Formula & Space group & Functional & Magnetic moment [μB per atom] \\
\hline
Hf$_{3}$S$_{5}$ & C2/m, #12 & r2SCAN+rVV10 & 0.00 \\
AlCu$_{2}$FeO$_{5}$ & Cc, #9 & r2SCAN+U & 0.00 \\